formula; symmetry; lab value; functional; result
lithium astatide; P6₃mc; -; r²SCAN+rVV10 shifted to the HSE06 gap; "refractive index in the long-wavelength limit 1.92; high-frequency dielectric constant ε∞ 3.67; n(589 nm) 1.98; double refraction at long wavelengths 0.008; birefringence at 589 nm 0.009; Abbe's number 21"
BaV₄F₁₂; I4/mmm; -; r²SCAN+U; V/N 15.2 Å³/atom
Ni₂RhTe₆; P-31m; -; r²SCAN+rVV10; computed Eg^SOC 0.00 eV
ZnGa₂Te₂S₂; C2; -; r²SCAN+rVV10; "first-neighbor distance r(Ga–S) 2.31 Å; first-neighbor distance r(Zn–S) 2.39 Å; first-neighbor distance r(Ga–Te) 2.58 Å"
C₇H₁₂N₂O₆; P2₁; -; r²SCAN+rVV10 shifted to the HSE06 gap; "direct absorption edge (α = 1 μm⁻¹) 4.17 eV; computed absorption edge offset above Eg 0.28 eV; direct absorption edge (α = 10 μm⁻¹) 4.23 eV; linear absorption coefficient (direct transitions, 589 nm) 0.00 per μm; ideal solar cell efficiency for a 0.5 μm thick absorber with direct absorption only 0.0 %"
RbLiPdF6; P312; -; r2SCAN meta-GGA; "E_hull 23 meV atom⁻¹; cohesion energy 3.60 eV/atom; calculated density 3.57 g/cm³"
C₂₆H₃₂Cl₂N₄NiO₂; P-1; -; r²SCAN+rVV10; V/N 8.8 Å³/atom
BiSbTe3; P2/m; BiSbTe3 (R-3m): hole mass 0.14 m_e (single crystal, cyclotron mass, field normal to sample surface, p-type metallic sample, Shubnikov-de Haas oscillations); r²SCAN+rVV10; "hole band mass in a direction inclined at 5° to [100] 0.13 m_e; hole effective mass along the b axis 0.15 m_e; mh* (5° from c*) 0.38 m_e"